DFT results

compound & system & theory & change in the cation's energy on relaxing from the neutral's geometry [eV] & change in the anion's energy on relaxing from the neutral's geometry [eV] \\
\hline
gaseous TiF(OH) & name: fluoro(hydroxo)titanium & ωB97M-V//ωB97X-D3(BJ) & -0.21 & -0.05 \\